Task: estimate the HSE06 result for AgInOS [P2/m] (remark: doubtful: the cell and its end members may not have kept one structure).
Answer: enthalpy of mixing ΔH_mix from the R-3m end members AgInO2 and AgInS2 121.8 meV atom⁻¹